First-principles data

Within HSE, Zn on Si's site next to interstitial Ni in diamond cubic Si (Fd-3m) (charge -1, spin 1/2, about Cs symmetry, nucleus: Si with 4 Si at 2.36 Å, 8.01 Å from the atom with the most spin, mean of 2 alike) (remark: the isotropic part lacks core polarization) is found to have a ²⁹Si HFC A_xx (principal value of smallest magnitude) of -6.60 MHz, a median-magnitude eigenvalue of A(²⁹Si) of -6.72 MHz and a ²⁹Si A-tensor eigenvalue of greatest magnitude of -10.6 MHz.
Within HSE, a phosphorus–oxygen defect pair (P_C–O_i) in 4H-silicon carbide (4H polytype, charge 0, spin 1/2, on the quasi-cubic site of C, about C1 symmetry, nucleus: Si with 4 C at 1.88 to 1.90 Å, 2.69 Å from the atom with the most spin) (remark: this charge is never the stable one; probably depends on the cell's size; sensitive to the k-mesh; rough, as it's sensitive to the k-mesh; the isotropic part lacks core polarization) is found to have a ²⁹Si HFC A_xx (principal value of smallest magnitude) of -27.3 MHz, a median-magnitude eigenvalue of A(²⁹Si) of -27.6 MHz and a ²⁹Si A-tensor eigenvalue of greatest magnitude of -31.9 MHz.
Within HSE, Ge on Si's site next to Mg on Si's site in beta-Si3N4 (P63/m) (charge -1, spin 1/2, about Cs symmetry, nucleus: Si with 4 N at 1.72 to 1.74 Å, 3.41 Å from the atom with the most spin, mean of 2 alike) (remark: the isotropic part lacks core polarization) is found to have a ²⁹Si HFC A_xx (principal value of smallest magnitude) of 2.80 MHz, a median-magnitude eigenvalue of A(²⁹Si) of 4.06 MHz and a ²⁹Si A-tensor eigenvalue of greatest magnitude of 4.13 MHz.
A tin–vacancy defect pair (SnGe–VSi) in zinc blende Si0.5Ge0.5 (an ordered alloy, charge 0, spin 1, about C3v symmetry, nucleus: Si with 4 Ge at 2.40 Å, 6.09 Å from the atom with the most spin, mean of 6 alike) was studied in HSE (remark: the ground state is unsure; probably depends on the cell's size; the isotropic part lacks core polarization), where its ²⁹Si HFC A_xx (principal value of smallest magnitude) equals -1.65 MHz, its median-magnitude eigenvalue of A(²⁹Si) equals -1.77 MHz and its ²⁹Si A-tensor eigenvalue of greatest magnitude equals -4.49 MHz.